Ge3Si in P-4m2 (at 2 GPa) was studied in HSE06 hybrid DFT, where its calculated minimum vertical band gap equals 1.235 eV.
Within DD-r²SCANH, LiO2Cl in Cmcm (at 2 GPa) is found to have a calculated minimum vertical band gap of 7.485 eV.
MgCd2HgTe4 in P-42m (at 4 GPa) was studied in HSE06 hybrid DFT, where its calculated minimum vertical band gap equals 1.694 eV.
Zr2SnS2Se4 in P3m1 was studied in HISS, where its calculated minimum vertical band gap equals 2.215 eV.
Within DD-r²SCANH, rhombohedral tungsten disulfide (at 3 GPa) is found to have a calculated minimum vertical band gap of 2.445 eV. Experiment gives WS2 (3R, R3m) at ambient pressure a smallest direct gap of 2.06 eV (77 K, A exciton transition energy, exciton binding not added).
YNaOS in R-3m was studied in HSE06 hybrid DFT, where its calculated minimum vertical band gap equals 4.047 eV and its directionally averaged hole effective mass (harmonic mean) equals 1.802 m₀.
Within OFR2, Cd4SSe3 in Pmn2_1 (at 4.5 GPa) is found to have a calculated minimum vertical band gap of 1.019 eV.
BaCdOSe in P6_3mc was studied in DD-RSH-CAM, where its calculated minimum vertical band gap equals 3.151 eV.
Al4P3Sb in P3m1 was studied in WC, where its calculated minimum vertical band gap equals 0.359 eV.
BeCd2Zn2Te5 in Imm2 was studied in r²SCANh, where its calculated minimum vertical band gap equals 2.203 eV.
MgPb4S5 in R-3m was studied in PBE0, where its calculated minimum vertical band gap equals 1.639 eV.
Ba3CaSe4 in P4/mmm (-4.5% uniaxial strain along [110]) was studied in HSE06 hybrid DFT, where its calculated minimum vertical band gap equals 2.602 eV.